First-principles data

| formula | symmetry | system | theory | remark | result |
|---|---|---|---|---|---|
| CH3NC(CH3)NCH2 adsorbed on Al/Sc-terminated Al3Sc(111) | - | - | detailed balance with unit sticking on RPBE//rev-vdW-DF2 | the same calculation in rev-vdW-DF2 missed its lab check on binding energies | desorption rate constant at 200 °C, log10(k/s⁻¹) 1.4; desorption rate constant at 300 °C, log10(k/s⁻¹) 4.4; desorption rate constant at 400 °C, log10(k/s⁻¹) 6.5 |
| amorphous Si2N2O | - | reaction Si-O + H2 → Si-H + H-O of one molecule with one Si-O bond, at one 1.64 Å bond picked as typical, with the attacked Si bonded to 1 O and 3 N, and the leaving O to 2 Si at an angle of 157° to the bond | transition-state theory on r2SCAN+rVV10 | not checked against measurements; a learned potential made the glass; no tunnelling or back reaction | log₁₀ A (pre-exponential factor A in s⁻¹, with zero-point correction, 900 °C) 12.2 |
| SiC | F-43m | intrinsic stacking fault on (111) | HSE06 on r2SCAN geometries | - | potential energy offset for electrons across the fault, cation-face side minus anion-face side 0.254 eV |
| hydroxylated m-ZrO2(-111), bridging OH coverage 4.5 nm⁻² | - | reaction C3H9OSi* + H2 → C3H10OSi + H* at a full inhibitor layer of (dimethylamino)trimethylsilane (bound by SiMe3(NMe2) + H* → SiC3H9* + C2H7N; 3.0 per nm²), surface cell area 1.33 nm², p = 10 Pa | transition-state theory on ωB97M-V//r2SCAN+rVV10 | r2SCAN+rVV10 missed its lab check on layers' densities and losses; a higher saddle may lie on the way; a lower path may exist | log10 of the site-normalised net rate (s⁻¹) at 150 °C, parallel reactions not considered -17.0; log10 of the site-normalised net rate (s⁻¹) at 250 °C, parallel reactions not considered -12.1; log10 of the site-normalised net rate (s⁻¹) at 350 °C, parallel reactions not considered -8.9; log10 of the site-normalised net rate (s⁻¹) at 450 °C, parallel reactions not considered -6.6 |
| a-InGaZnO (In:Ga:Zn = 5:1:3) | - | In atom (bonded to 5 O; 2.82 Å from the defect) at an O vacancy (charge +2; the missing O was bonded to 3 In and 1 Zn; nearest metals In at 2.3 Å, In at 2.7 Å, Zn at 2.7 Å, In at 2.8 Å and In at 3.4 Å) | LAK on r2SCAN geometries | such values missed their lab check, which had only other elements; a learned potential made the glass; includes a lasting rearrangement of the glass | quadrupole coupling constant C_Q of ¹¹⁵In -323 MHz |
| MoO2Br2 on the (110) surface of molybdenum precovered with 7.1 NH species per nm² | - | A = 1.12 nm² | optB88-vdW//rev-vdW-DF2 | the same calculation in rev-vdW-DF2 missed its lab check on clean surfaces; the layer rearranges into a higher form than its reference, and a lower one may exist; the layer has a lower arrangement that the search missed; the search may have missed a lower arrangement of the layer | chemisorption or physisorption energy (negative if bound) -4.76 eV |
| proton bound to O at the 180° domain wall on (11-20) in R3c LiNbO3 | - | Y wall, q = +1, defect at rhombohedral fractional coordinates (0.25, 0.625, 0.875) of the non-polar parent, wall area per defect 82 Å² | PBEsol on r2SCAN+rVV10 geometries | not checked against measurements; the defect changes its form as the wall passes; uncorrected for its images' field, which can attract the wall | energy barrier for the domain wall to step through the defect in the easier direction 0.075 eV; harder-direction activation barrier for a domain-wall step across the defect 0.118 eV; highest overall energy barrier for domain-wall motion past the defect in the easier direction 0.637 eV; overall activation energy for the domain wall to cross the defect, harder direction 0.664 eV |
| gas-phase reaction Ta(NtBu)(OH)3 → Ta(NtBu)(OH)2 + OH | - | - | a collision-limit estimate on CCSD(T)//PBE0-D3(BJ) | not checked against measurements | log10(k∞,max/s⁻¹) at 200 °C -37.8; log10(k∞,max/s⁻¹) at 300 °C -27.8; log10(k∞,max/s⁻¹) at 400 °C -20.8 |
| gaseous W(tBu)Cl4 | - | name: (tert-butyl)tetrachlorotungsten | ωB97M-V//ωB97X-D3(BJ) | not checked against measurements; a ground state's spin is unsure | adiabatic ionization potential 8.11 eV |
| Σ17 (410) boundary between NaCl-type TiN grains tilted symmetrically about [001] | - | - | RPBE | not checked against measurements | ideal work of separation 1.13 J/m^2 |
| molybdenum disilicide | I4/mmm, No. 139 | Cu-on-Mo substitution | DFT-r2SCAN | - | partial charge on copper from Bader analysis 0.01 e; local magnetic moment on Cu 0.0 Bohr magnetons; defect relaxation volume 0.2 Å^3; nearest Cu–Si separation 2.61 Å; nearest Cu–Mo separation 3.20 Å |
| gas-phase reaction HfI4 + Si(OCH3)(OSiH3)3 → Hf(OSi(OSiH3)3)I3 + CH3I | - | second reactant: a molecular model of a methoxy group; surface modeled: silica | PW6B95-D3(BJ)//ωB97X-D3(BJ) | not checked against measurements; another of the model's groups binds in the highest saddle, which may lie too low | activation enthalpy at 298 K relative to the separated reactants on the singlet surface 90.9 kJ/mol |
| Cl-loss channel forming Mo(CO)3⁻ in DEA to gaseous MoCl(CO)3 | - | - | ωB97M-V//ωB97X-D3(BJ) | not checked against measurements; unsure, as CCSD(T) disagrees | 0 K thermochemical threshold energy 2.70 eV |
| calcium fluoride | Fm-3m, No. 225 | interstitial Ru atom | DFT-HSE06 | a lower state may be missing; less sure for a partly filled d or f shell; a charge may not be stable; the host's gap may be too narrow; this method missed its lab check | (0/-) level relative to the valence band maximum 8.23 eV; (0/-) level's depth below the conduction band minimum 1.21 eV; (-/2-) level relative to the valence band maximum 8.24 eV; (-/2-) level's depth below the conduction band minimum 1.21 eV; (2-/3-) level relative to the valence band maximum 9.21 eV; (2-/3-) level's depth below the conduction band minimum 0.23 eV |
| rutile TiO2 with 2 Ti replaced by Y and 1 by W in a supercell of 8 formula units | - | Imm2 symmetry, lowest in energy of the configurations tested, zero-stress cell, axes as in ideal rutile (a ≤ b), single domain at constant strain and 0 K | DFT (LDA) | the same calculation in r2SCAN+rVV10 missed its lab check; the cell is polar, so this may be a frozen ferroelectric's response; undoped rutile TiO2 comes out much too soft | relative permittivity εr in the b direction from the D–E chord between ±1 MV/cm 43.7; induced polarization along b at 1 MV/cm (stiffer sense) 3.75 μC/cm²; dielectric energy density at 1 MV/cm applied in the less easily polarised sense of the b axis 1.84 J/cm³; field-induced polarization at 1 MV/cm along b in the softer sense 3.80 μC/cm²; energy-storage density W at E = 1 MV/cm (E ∥ b, softer polarity) 1.88 J/cm³ |
| IGZO | P2/m, No. 10 | defect pair of Ga on the Zn site and a Mg-on-Zn substitution, Ga and Zn ordered in rows, charge +1, atom: Ga with 5 O at 1.86 to 2.25 Å, part of the defect | HSE06 ΔSCF on r2SCAN geometries | such values missed their lab check, which had only other elements | Ga 2p XPS chemical shift relative to the defect-free host 0.64 eV |